Calculations on monoclinic Sr4YSc7O16 (Pm) with DFT-r2SCAN (remark: without LO-TO splitting) yield a highest-frequency Γ mode without LO–TO splitting of 652 cm-1.

With PET-OMat-S (machine-learned potential), we obtain for trigonal In4Al2As3P3 (P3m1) (remark: without LO-TO splitting) a highest-frequency Γ mode without LO–TO splitting of 421 cm-1.